Calculated properties

Q: What does r2SCAN+rVV10 give for the reaction Ga(CH3)3(g) → Ga(CH3)2* + CH3* (dissociative adsorption; Ga(CH3)2 goes to the P atom and CH3 to the Ga atom) at two bonded surface atoms (bare Ga and bare P) on adsorbate-free GaAs(110) (1.35 nm² cell)?
A: The new Ga-P bond length in the product is 2.34 Å and the new C-Ga bond length in the product is 1.97 Å.